Simulation summary

Task: estimate the rev-vdW-DF2 result for the reaction NH3* + Cl* → NH2* + HCl* on Ir(111).
Answer: transition-state N–H bond length for the bond being broken 1.65 Å, forming H-Cl bond distance at the TS 1.42 Å, magnitude of the imaginary frequency at the transition state in the rigid-slab approximation 524 1/cm, net Bader charge of the adsorbate at the transition state -0.23 e and ZPE correction to E<sub>a</sub>,fwd -0.19 eV

Task: estimate the rev-vdW-DF2 result for the reaction Ta((CH3)3CNH)(NH)* → Ta((CH3)3CNH)N* + H* on N-terminated ε-TaN(10-11).
Answer: transition-state N–H bond length for the bond being broken 1.30 Å, magnitude of the imaginary frequency at the transition state in the rigid-slab approximation 1262 1/cm, net Bader charge of the adsorbate at the transition state 0.23 e and ZPE correction to E<sub>a</sub>,fwd -0.14 eV